Formula  Symmetry  System  Theory  Remark  Result
a free-standing (0001) film of 4 cation layers cut from hexagonal (P-3m1) La2O3  -  indexed on a 3.9 × 3.9 × 6.1 Å cell, 2×2 cell, with 1 × (O replaced by 2 Cl) on each face per 53 Å² cell  r²SCAN+rVV10  not checked against measurements; the film left that phase as it relaxed, and what it became depends on the search  average cation Bader charge in cation layer 1 from the surface (averaged over both surfaces) 2.08 e; average cation Bader charge in cation layer 2 from the surface (averaged over both surfaces) 2.07 e
GaAlAs<sub>2</sub> (P-4m2) with a substitutional Te concentration of 6.8×10²⁰/cm³ (3.12% of As lattice sites)  -  atomically ordered alloy, neutral dopants on a regular lattice, r2SCAN cell of the dopant-free crystal, SOC off  LAK on r²SCAN geometries  the same calculation in HSE06 missed its lab check  calculated E<sub>g</sub>(doped) − E<sub>g</sub>(undoped), taken between host-like band edges 0.002 eV
NbC  No. 225  platinum diffusion via vacancies, substituting for Nb, as a complex with a vacant Nb site  optB86b-vdW on r²SCAN geometries  not checked against measurements  E<sub>b</sub>(solute–vacancy), with E<sub>b</sub> > 0 for attraction 0.35 eV
the reaction Ir(CH2CHCHCH2)Cp(g) + CH3OH(g) → Ir(s) + 9/2 C2H2(g) + CO(g) + 3 H2(g)  -  -  optB88-vdW//rev-vdW-DF2  this method missed its lab check, putting depositions too far uphill  ΔE<sub>el</sub> for the reaction 10.02 eV; reaction Gibbs energy at 200 °C with all gaseous species at partial pressures of 1 bar 4.34 eV; reaction Gibbs energy at 300 °C with all gaseous species at partial pressures of 1 bar 3.37 eV; reaction Gibbs energy at 400 °C with all gaseous species at partial pressures of 1 bar 2.38 eV
reaction Al(CH3CH(CH2)CH3)3* → Al(CH3CH(CH2)CH3)2* + CH3CH(CH2)CH3* on Al/Sc-terminated Al3Sc(111) precovered with 2.5 CH3CH(CH2)CH3 per nm²  -  in-plane cell area 2.03 nm²  r²SCAN+rVV10//rev-vdW-DF2  the same calculation in rev-vdW-DF2 missed its lab check on clean surfaces' barriers  activation barrier relative to the adsorbed reactant 0.29 eV; transition-state destabilisation relative to the clean surface, both energies referenced to the gas (positive = less stable) 0.38 eV
HfC  No. 225  chromium diffusion via vacancies, substituting for Hf, as a complex with a vacant Hf site  RPBE on r²SCAN geometries  the same calculation in r2SCAN missed its lab check; a lower path may be missing  extrinsic diffusion activation energy (fixed vacancy concentration) 3.76 eV
ligand-exchange channel of the gas-phase MoBr<sub>4</sub> + SiH<sub>3</sub>N(CH<sub>3</sub>)<sub>2</sub> reaction leading to Mo(N(CH<sub>3</sub>)<sub>2</sub>)Br<sub>3</sub> + SiH<sub>3</sub>Br  -  -  r²SCAN-D4//ωB97X-D3(BJ)  not checked against measurements  ΔH<sub>rxn</sub> at 298 K -20.6 kJ mol⁻¹
diamond C(111):H surface (one H per top-layer C)  -  band of the symmetric N-C stretch of CH3 bonded to N (mixed with the motion of the slab's own bonds; 4 modes per cell) at the reacting site after the step C-H* + Hf(NMe2)4 → C-Hf(NMe2)3* + HNMe2, in-plane cell area of 0.9 nm²  PBEsol  the product may have lower forms  mean length of the bonds involved in the stretch 1.444 Å
amorphous In-Ga oxide (In:Ga = 1:5)  -  Ga atom (bonded to 4 O at 1.81 to 1.91 Å), defect-free, quenched sample 8  r²SCAN with semicore states  such values missed their lab check; a learned potential made the glass  ⁷¹Ga quadrupole coupling constant (C_Q) -16.3 MHz
α-cristobalite SiO<sub>2</sub>(101) surface with 4.9 single silanol groups per nm²  -  band of the O-H stretch of weakly hydrogen-bonded OH bonded to Hf and Si (one mode per cell) at the reacting site after the step Hf-O-H* + AlMe3 → Hf-O-AlMe2* + CH4 (earlier: HfCl4 binds at O-H and loses Cl as HCl, then H2O replaces the grafted group's Cl with OH, releasing HCl (three times)), in-plane cell area of 1.6 nm²  rev-vdW-DF2  not checked against measurements; the product may have lower forms  IR intensity per cell from the dynamic dipole normal to the surface 0.6 km/mol
gas-phase dissociation Hf(NMe2)3(O2CH) → Hf(NMe2)3 + O2CH  -  -  r²SCAN-D4//ωB97X-D3(BJ)  not checked against measurements  dissociation energy at 0 K 5.60 eV
an extra W atom in amorphous Si2N2O  -  mean over cells' lowest sites  r2SCAN  not checked against measurements; a learned potential made the glass; the guest binds to a flaw of the glass in some cells; inside a band  (3+/2+) CTL above the VBM -0.31 eV
hydrogen-passivated Si<sub>0.5</sub>Ge<sub>0.5</sub>(100)-2×1 surface with a single H bonded to every dimer atom  -  etch step Cl2(g) → Cl (on the site's neighbour Ge) + Cl (on the site's own Si), with the surface's Si-Ge parted (the first reaction of Cl2 near the Si-Si back bond of (*Ge)(*GeH)(*Si)SiH), at a site with one Si that starts bonded to H at 1.49, Si at 2.36, Ge at 2.40 and Ge at 2.45 Å, 1.22 nm² cell  r²SCAN+rVV10  one random arrangement of the alloy  difference in outward supercell dipole between the transition state and the starting surface (TS minus surface) -0.58 e Å; Hirshfeld (stockholder) charge of the reacting silicon atom in the activated complex 0.10 e; change in outward dipole moment per cell from the initial surface to the adsorbed products -0.27 e Å
N substituting for O near the interface of Al<sub>2</sub>O<sub>3</sub> on GaN(0001)  -  interface 2 between GaN (N face, (000-1)) and amorphous Al<sub>2</sub>O<sub>3</sub>, 1.1 Å into the Al<sub>2</sub>O<sub>3</sub>, 3 Al nearest neighbours  HSE06  one site in one model; this method missed its lab check  ε(0/-1) − E<sub>VBM</sub>, a-Al<sub>2</sub>O<sub>3</sub> 3.25 eV; E<sub>CBM</sub>(a-Al<sub>2</sub>O<sub>3</sub>) − ε(0/-1) 2.19 eV
gaseous NbHEt4  -  name: tetraethylhydridoniobium  binary-encounter-Bethe (BEB) theory on G0W0 levels//ωB97X-D3(BJ)  not checked against measurements  Maxwellian-averaged ionization rate coefficient at an electron temperature of 2 eV 1.3e-15 m³/s; Maxwellian-averaged ionization rate coefficient at an electron temperature of 3 eV 8.9e-15 m³/s; Maxwellian-averaged ionization rate coefficient at an electron temperature of 5 eV 5.2e-14 m³/s; Maxwellian-averaged ionization rate coefficient at an electron temperature of 10 eV 2.5e-13 m³/s
gaseous SeCl(NHtBu)  -  name: (tert-butylamido)chloroselenium  binary-encounter-Bethe (BEB) theory on Hartree-Fock orbitals with an ωB97M-V threshold  this method missed its lab check  maximum total electron ionization cross section σ<sub>max</sub> 19.5 Å²
wurtzite AlN  -  palladium substitutional on aluminum, defect charge +1, total spin 1, approximate point group C3v  HSE06  -  spin population summed over all Al atoms 0.07 electrons; spin population summed over all N atoms 1.14 electrons; spin population summed over all Pd atoms 0.79 electrons
InAl<sub>3</sub>P<sub>4</sub>  No. 215  palladium interstitial, ordered alloy  DD-RSH-CAM  a lower state may be missing; this method missed its lab check on levels  FWHM at 300 K of the luminescence from electron capture by a centre of charge +1 0.29 eV
rhombohedral LiNbO<sub>3</sub>  No. 161  erbium substitutional on lithium  HSE06  -  nearest-neighbour distance d<sub>NN</sub> of Er (neighbour: O), charge +2 2.16 Å; off-center displacement of Er (charge state +2) 0.28 Å; nearest-neighbour distance d<sub>NN</sub> of Er (neighbour: O), charge +1 2.14 Å; off-center displacement of Er (charge state +1) 0.24 Å
periclase (MgO)  -  osmium substitutional on magnesium, total spin moment of 0 μB in the 0 charge state and 1 μB in the -1 charge state  DD-r²SCAN  -  mass-weighted displacement ΔQ between charge states 0 and -1 2.10 amu^½ Å; peak atomic displacement for the 0/-1 charge-state pair 0.26 Å
hydroxylated monoclinic HfO2(-111), with 2.3 terminal OH and 2.3 bridging OH per nm²  -  O atom (bonded to C, and to Hf of the surface; O-C 1.16 Å, O-surface Hf 2.50 Å) of intact adsorbed Co(CO)3(NO), coverage 0.76 per nm²  r²SCAN on r²SCAN+rVV10 geometries  a bond of the surface opens  net Bader charge of the oxygen atom in the ground state -1.23 e; net Bader charge of the core-ionized oxygen atom, core-hole charge included -0.74 e; adsorbate Bader electron gain in the core-hole state (overstates charge transfer) 0.19
the reaction Mo((CH3)3CN)(N(CH3)2)* → Mo((CH3)3CN)* + N(CH3)2* on Mo/Si-terminated tetragonal MoSi2(110)  -  -  harmonic transition-state theory on optB88-vdW//rev-vdW-DF2  the same calculation in rev-vdW-DF2 missed its lab check on barriers  log10 of the forward rate coefficient in s⁻¹ at 200 °C -3.0; log10 of the forward rate coefficient in s⁻¹ at 300 °C -0.3; log10 of the forward rate coefficient in s⁻¹ at 400 °C 1.7; log₁₀(k_−1/s⁻¹), reverse step, per site with θ = 1 for each reacting adsorbate, T = 300 °C 8.7
zircon-type ZrSiO<sub>4</sub>  -  zirconium monovacancy, charge -1, spin 1/2, about C1 symmetry, nucleus: Zr with 8 O at 2.11 to 2.29 Å, 4.22 Å from the atom with the most spin  r²SCAN on HSE06 geometries  this charge is never the stable one; the state is in doubt; the isotropic part lacks core polarization; in a test radical the isotropic part was over 25% off the all-electron value  b(⁹¹Zr) (axial hf coupling, A∥ = a + 2b) -0.17 MHz
amorphous In-Ga-Zn oxide (In:Ga:Zn = 1:3:6)  -  O atom (bonded to 2 Ga and 1 Zn; 2.97 Å from the defect) at an O vacancy with one H 3.7 Å away (charge -1; as H on metal; the missing O was bonded to 1 Ga and 3 Zn; the metals nearest to the vacant site are Ga at 1.3 Å, Ga at 1.7 Å, Zn at 2.3 Å, Zn at 3.3 Å and Zn at 3.4 Å)  HSE06 on r²SCAN geometries  such values missed their lab check; a learned potential made the glass; metals trap two of the electrons, and in HSE06 such forms are almost never as stable as charge +1  oxygen-17 quadrupolar coupling C_Q 4.64 MHz
W substituting for Ga near the a-HfO<sub>2</sub>/a-InGa<sub>3</sub>Zn<sub>2</sub>O<sub>8</sub> interface  -  layer: amorphous InGa<sub>3</sub>Zn<sub>2</sub>O<sub>8</sub>, distance from interface 2: 0.9 Å, bonded atoms: 4 O  HISS  one site in one model; a charge may be bound only by the small cell  defect effective U parameter centered on charge state 0 1.27 eV
added Bi atom in a-Cu<sub>50</sub>Ta<sub>50</sub>  -  optimized from starting points in the largest free-volume pockets, avg. over sites  r2SCAN  not checked against measurements; a learned potential made the glass; other atoms move most in some hops  insertion energy at the transition state of the easiest hop, with respect to bulk Bi 2.79 eV
one Al adatom on strained Pt(111) (ε<sub>xx</sub> = ε<sub>yy</sub> = +3%)  -  -  RPBE  not checked against measurements  ΔE<sub>hop</sub>, easy direction 0.250 eV; energy barrier for the exchange mechanism with a surface atom 0.345 eV
β-Ga2O3  C2/m  Hg on Ga's site, charge +1, spin 1, on the Ga site with 6 O at a mean 2.00 Å, about Cs symmetry, nucleus: Ga with 4 O at 1.82 to 1.86 Å, 3.39 Å from the atom with the most spin, mean of 2 alike  PBEsol on HSE06 geometries  the isotropic part lacks core polarization  ⁶⁹Ga isotropic hyperfine coupling -13.7 MHz; anisotropic part (A∥ − a<sub>iso</sub>)/2 of the ⁶⁹Ga hyperfine interaction 0.98 MHz
Hf  No. 194  iron diffusion via vacancies, substituting for Hf, as a complex with a vacant Hf site  r2SCAN  -  μ(Fe) in the lowest-energy state 3.09 μB; relaxation volume in the lowest-energy state -17.3 Å3; minimum Fe-Hf distance in the ground state 3.02 Å
F on O's site in amorphous Ga-Zn oxide (Ga:Zn = 2:1)  -  at an O site originally bonded to Ga at 1.87 Å, Ga at 1.90 Å, Ga at 1.94 Å  HSE06 (relaxed in HSE06)  a learned potential made the glass; not checked against measurements; one site in one model  Fermi level, counted upwards from the conduction band minimum, at which the ion takes two electrons and parts into a neutral O vacancy and a distant ion (charge +1) -0.01 eV
bond scission in Mo(HBr)(NH)Br<sub>3</sub>* to give Mo(NH)Br<sub>3</sub>* and HBr* on a β-Mo<sub>2</sub>N(001) slab terminated by Mo and N atoms  -  -  harmonic transition-state theory on rev-vdW-DF2  this method missed its lab check on barriers; the program warned about an electronic state  log₁₀(k_−1/s⁻¹), reverse step, per site with θ = 1 for each reacting adsorbate, T = 300 °C 4.7
the aqueous cleavage of the Nb-O bond of NbO(OH)2-ONbO(OH)2 (a cluster model of Nb2O5) by HF2⁻  -  3 further explicit waters, etchant at 1 mol/L, a path on which the metal first binds the new group  PBE0-D3(BJ)/SMD//B3LYP-D4  this method missed its lab check; the change with temperature is unreliable; rough, as its top isn't a saddle; the metal has fewer neighbors than in many solids, so may react far more easily than its film; the metal may hold too few waters; ωB97M-V's barriers on metals are below measured ones; forms with a further bridge, which can be much lower, were left out  log10(k<sub>Eyring</sub>/s⁻¹) per bond at 80 °C with 1 mol/L etchant 6.1